With r2SCAN+U and HSE06, we obtain for monoclinic lanthanum nickel gallium oxide (La<sub>2</sub>NiGaO<sub>6</sub>) in P2<sub>1</sub>/c a high-frequency relative permittivity of 5.53, an ionic dielectric constant of 19.6, a refractive index of 2.35, a birefringence δ of 0.249, a below-gap reflectance of 0.163 and a high-frequency polarizability α<sub>∞</sub> of 16.8 Å³ per formula unit.
Calculations on γ-BaAlF<sub>5</sub> with DFT (r2SCAN) yield a high-frequency relative permittivity of 2.21, an ionic dielectric constant of 8.42, a refractive index of 1.49, a birefringence δ of 0.009, a below-gap reflectance of 0.038 and a high-frequency polarizability α<sub>∞</sub> of 6.45 Å³ per formula unit.
Calculations on monoclinic lanthanum manganese zirconium sulfide (La<sub>2</sub>MnZrS<sub>6</sub>) in P2<sub>1</sub>/c (at a temperature of 600 K) with DFT (r2SCAN) yield a 50% quantile of the κ<sub>L</sub>-weighted phonon frequency distribution for a 100 nm grain size of 46 1/cm and a 90% quantile of the κ<sub>L</sub>-weighted phonon frequency distribution for a 100 nm grain size of 147 1/cm.
Calculations on LiMnO4·3H2O in P63mc with r2SCAN+rVV10 yield an average Li vibrational frequency ω<sub>av</sub> of 362 1/cm, an average Mn vibrational frequency ω<sub>av</sub> of 444 1/cm, an average O vibrational frequency ω<sub>av</sub> of 416 1/cm and an average H vibrational frequency ω<sub>av</sub> of 1663 1/cm.
Calculations on orthorhombic K<sub>3</sub>SbS<sub>4</sub> with r2SCAN+rVV10 and r2SCAN yield a strongest IR peak position of 198 1/cm, a maximum IR mode intensity of 233 km/mol, a combined IR intensity of all vibrational modes of 1518 km/mol and a largest ω<sub>LO</sub> among the polar modes of 388 1/cm.
Calculations on NbRhSn half-Heusler with DFT (r2SCAN) yield a strongest IR peak position of 221 1/cm, a maximum IR mode intensity of 1483 km/mol, a combined IR intensity of all vibrational modes of 1602 km/mol and a largest ω<sub>LO</sub> among the polar modes of 263 1/cm.
With DFT (r2SCAN), we obtain for Zr2Pd2AlBi in #122 a largest ω<sub>LO</sub> among the polar modes of 277 1/cm.
Calculations on trigonal Ba<sub>3</sub>Te<sub>2</sub>Se in P-3m1 with r2SCAN+rVV10 yield a F<sub>vib</sub> including zero-point energy at 50 K of 15 meV per atom, a F<sub>vib</sub> including zero-point energy at 100 K of 6 meV per atom, a F<sub>vib</sub> including zero-point energy at 200 K of -26 meV per atom, a F<sub>vib</sub> including zero-point energy at 298 K of -70 meV per atom, a F<sub>vib</sub> including zero-point energy at 600 K of -251 meV per atom and a F<sub>vib</sub> including zero-point energy at 1000 K of -551 meV per atom.